Simulation summary

| crystal | symmetry | functional | shear modulus G [GPa] | tensile modulus [GPa] |
|---|---|---|---|---|
| K7NaPb4Cl16 | Cm | r2SCAN+rVV10 | 8 | 22 |
| Cu8FeAl15O32 | C2/m | r2SCAN+U | 93 | 241 |